Calculated properties

the reaction MoO2Cl2* → MoO2Cl* + Cl* on Si-terminated Mo3Si(110) precovered with 7.4 Cl per nm², 1.35 nm² cell; harmonic transition-state theory on r²SCAN+rVV10//rev-vdW-DF2 (remark: the same calculation in rev-vdW-DF2 missed its lab check on clean surfaces' barriers; the layer rearranges into a higher form than its reference, and a lower one may exist; the barrier may be too high, as the path starts above the reactants' lowest state; the saddle is mainly another motion than the bond's breaking; may be too fast, as any rise to the separated fragments isn't counted); log10 of the forward rate coefficient in s⁻¹ at 200 °C -4.8; log10 of the forward rate coefficient in s⁻¹ at 300 °C -1.7; log10 of the forward rate coefficient in s⁻¹ at 400 °C 0.5
transition state of the first step of aqueous silicon–nitrogen bond cleavage by H2F3⁻ in the silicon nitride model compound Si(NH2)2(OH)–N(SiH3)2, 3 further explicit waters, etchant at 1 mol/L, associative path; at this point: Si-F forms and H transfer; B3LYP-D4/C-PCM; interatomic distance r(Si-N) for the bond to the departing group 1.724 angstrom; magnitude of the imaginary vibrational frequency 157 cm⁻¹; d(Si–F) of the forming bond 2.330 angstrom; attack angle relative to the bond to the leaving group 86 °
iridium monosilicide (IrSi) (Pnma), V solute, rich limits from the elemental reference phases or the onset of spontaneous vacancy formation, neglecting secondary compound phases; optB86b-vdW on r²SCAN geometries (remark: the same calculation in r2SCAN missed its lab check; this route is in doubt); activation energy for Ir-vacancy-mediated diffusion at equilibrium under Ir-rich conditions, referenced to the most stable site 5.13 eV; activation energy for Ir-vacancy-mediated diffusion at equilibrium under Si-rich conditions, referenced to the most stable site 3.12 eV
polar Pca2₁ orthorhombic Hf0.5Zr0.5O2, (011) film, biaxial strain ε = +3%, one quasi-random cation arrangement in a Hf16Zr16O64 cell; r²SCAN+rVV10; average bond length of Hf 2.142 angstrom
antipolar orthorhombic (Pbca) HfO2 with Y on 6.25% of the cation sites and Nb on 6.25% of the cation sites, clamped to the polar phase's (001) plane at 0% biaxial strain, in its own lowest orientation, one quasi-random Hf28Y2Nb2O64 cell; r²SCAN+rVV10; effective coordination of O atoms 3.4; average bond length of O 2.130 angstrom
reaction Ni(acac)2* → Ni(acac)* + acac* on Al-terminated Ni2Al3(10-11), acac: acetylacetonate; optB88-vdW//rev-vdW-DF2 (remark: the same calculation in rev-vdW-DF2 missed its lab check); ETS − EIS, with the adsorbed reactant as initial state 0.15 eV; saddle-point energy with respect to the gaseous reactant -5.61 eV
thermal ALD of TiSi2 from TiBr4 with successive Si2Cl6 and H2 doses, on the (021) face (a < c < b) of C49-TiSi2 terminated by Si, doses: 10 Pa for 2 s then 100 Pa for 10 s then 100 Pa for 10 s, with 5 s purges; a mean-field microkinetic model on optB88-vdW//rev-vdW-DF2 (worse than guessing on published processes) (remark: this model missed its lab check; no growth of TiSi2; that may be false, as this functional puts deposition too far uphill); net Si growth per cycle at 400 °C -0.28 atoms/nm²; net Ti growth per cycle at 400 °C -0.14 atoms/nm²
amorphous InGaZnO_x (In/Ga/Zn molar ratio 4/1/1), hydroxyl's O at an O vacancy holding two H (charge +2); LAK ΔSCF on r²SCAN geometries (remark: a learned potential made the glass; without the cell's charged background, about 0.2 eV higher per unit of positive charge; some sites aren't minima in HSE06; some sites include a lasting rearrangement of the glass); mean O 1s binding energy of 7 sites minus that of all O atoms in the defect-free film 1.77 eV; ΔBE(O 1s) relative to the O mean in the defect-free film (min of 7 sites) 1.38 eV; O 1s core-level binding energy shift relative to the O average in the defect-free film (maximum over 7 sites) 2.18 eV
hafnium zirconate (HfZrO4) (Pc), complex of substitutional W on the Hf site and substitutional Si on the Hf site, polar orthorhombic phase, Hf and Zr in alternate (001) planes, charge -1, spin 3/2, about C1 symmetry, nucleus: O with 2 Zr at 2.00 to 2.14 Å and 1 W at 2.06 Å, 2.06 Å from the atom with the most spin; r²SCAN on HSE06 geometries (remark: the sign means little, as η is near 1); eQV_zz/h at the ¹⁷O nucleus 2.17 MHz
zincblende SiGe (F-43m), substitutional Nb on the Si site, chemically ordered alloy, most stable configuration at every charge state; DD-r²SCAN (remark: not checked against measurements); acceptor level (0/-1) above Ev 0.38 eV; pressure derivative of the (0/-1) level position above the valence-band maximum 3 meV/GPa; pressure coefficient of EC − ε(0/-1) -20 meV/GPa
gallium mononitride (GaN), complex of a Ga monovacancy and substitutional Sn on the Ga site, charge +1, spin 3/2, about Cs symmetry, nucleus: Ga with 4 N at 1.93 to 1.95 Å, 1.93 Å from the atom with the most spin, mean of 2 alike, the lower in isotropic coupling's size of 2 such; r²SCAN on HSE06 geometries (remark: the ground state is unsure); ⁶⁹Ga quadrupole coupling constant 10.6 MHz; local spin population from Voronoi analysis -0.007 electrons
clean MgO(100), ligand transfer O* + PCl3 → O-PCl2* + Cl*, which hands Cl to a top Mg atom (originally bonded to 5 O), 1.41 nm² slab cell; ωB97M-V//r²SCAN+rVV10 (remark: not checked against measurements; a higher saddle may lie on the way; the saddle covers only a later part of the step; the saddle covers only part of the step; the saddle may be that of another motion); Ea,rev 0.01 eV